diamond cubic Si (space group Fd-3m), interstitial Cr, charge +1, spin 5/2, about Td symmetry, nucleus: Si with 4 Si at 2.33 to 2.42 Å and 1 Cr at 2.47 Å, 2.47 Å from the atom with the most spin, mean of 4 alike
functional: DD-PBE0 on HSE06 geometries
net spin on the atom (in its Voronoi cell): 0.110 electrons